Calculated properties

At the MPB, on r²SCAN with the gap of HSE06 level, trigonal Ge1 O8 Si3 (space group P3$_2$21) shows a lower wavelength bound of a waveguide's anomalous-dispersion regime of 711 nm.

According to MPB, on r²SCAN with the gap of HSE06, anti-Ruddlesden–Popper Ca$_4$As$_2$O has a lower wavelength bound of a waveguide's anomalous-dispersion regime of 918 nm.

According to MPB, on r²SCAN with the gap of HSE06, cubic Ru1 Sb1 Ta1 (space group F-43m) (remark: the shortest wavelength that was tried) has a lower wavelength bound of a waveguide's anomalous-dispersion regime of 1064 nm.

According to MPB, on r²SCAN+rVV10 with the gap of HSE06, tetragonal Be2 Mg1 N2 (space group I4/mcm) has a lower wavelength bound of a waveguide's anomalous-dispersion regime of 638 nm.

According to MPB, on r²SCAN with the gap of HSE06, LiCa2Nb3O10 (space group P21/c) has a lower wavelength bound of a waveguide's anomalous-dispersion regime of 625 nm.

According to MPB, on r²SCAN+rVV10 with the gap of HSE06, rhombohedral Sb2 Se2 Te1 (space group R3m) (remark: the shortest wavelength that was tried) has a lower wavelength bound of a waveguide's anomalous-dispersion regime of 2151 nm.

According to MPB, on r²SCAN with the gap of HSE06, orthorhombic As2 Ba2 Zn1 (space group Ibam) has a lower wavelength bound of a waveguide's anomalous-dispersion regime of 1148 nm.

According to MPB, on r²SCAN with the gap of HSE06, argutite (germanium dioxide) has a lower wavelength bound of a waveguide's anomalous-dispersion regime of 503 nm.

At the MPB, on r²SCAN+rVV10 with the gap of HSE06 level, tetragonal Al2 Si1 Te1 (space group I-42d) (remark: the shortest wavelength that was tried) shows a lower wavelength bound of a waveguide's anomalous-dispersion regime of 873 nm.

According to MPB, on r²SCAN with the gap of HSE06, Ag4GeTe4 (space group P21/c) (remark: the shortest wavelength that was tried) has a lower wavelength bound of a waveguide's anomalous-dispersion regime of 1688 nm.

At the MPB, on r²SCAN with the gap of HSE06 level, orthorhombic Mg3 N4 W1 (space group Pmn2$_1$) shows a lower wavelength bound of a waveguide's anomalous-dispersion regime of 634 nm.

According to MPB, on r²SCAN with the gap of HSE06, orthorhombic O3 Sr1 Zn2 (space group Cmc2$_1$) has a lower wavelength bound of a waveguide's anomalous-dispersion regime of 781 nm.